Compound	System	Functional	Remark	Result
F-terminated Si(111) with one F per top-layer Si atom	etch step ClF(g) → Cl (on the site's own Si) + F (on the site's own Si), with the surface's Si-Si (the named bond) and Si-F parted (the first reaction of ClF near the Si-Si back bond of (*Si)3SiF), lateral cell area of 1.15 nm²	RPBE//r2SCAN+rVV10	not checked against measurements	E_ads of the reactant prior to reaction (more negative = stronger binding) 0.28 eV; reaction energy from the separated reactants to the product -2.71 eV
clean Si(001)-2×1 with a single Ge atom immediately beneath the site	reaction SiH3CH3(g) → SiH2CH3* + H* (dissociative adsorption) at the two atoms of one dimer (bare Si and bare Si), 2.36 nm² slab cell	rev-vdW-DF2//r2SCAN+rVV10	not checked against measurements	adsorption energy before reaction, E(adsorbed) − E(separated) -0.56 eV; reaction energy relative to the separated reactants -2.12 eV
alpha-cristobalite SiO₂ (101) surface, single silanol coverage 4.9 /nm²	reaction O-Zr(NEtMe)3* + H2O → O-Zr(NEtMe)2(OH)* + HNEtMe (co-reactant's ligand exchange; following O-H* + Zr(NEtMe)4 → O-Zr(NEtMe)3* + HNEtMe; the grafted Zr is bonded to one O and one OH of the surface), 1.63 nm² slab cell	HSE06-D3(BJ)//r2SCAN+rVV10	not checked against measurements	adsorption energy before reaction, E(adsorbed) − E(separated) -0.74 eV; energy of the separated products relative to the separated reactants -0.60 eV
otherwise Cl-covered Ge(001)-2×1	reaction PH3(g) → PH2* + H* (dissociative adsorption) at the two atoms of one dimer (bare Ge and bare Ge), 2.56 nm² cell	r2SCAN+rVV10	not checked against measurements	adsorption energy before reaction, E(adsorbed) − E(separated) -1.50 eV; reaction energy relative to the separated reactants -1.77 eV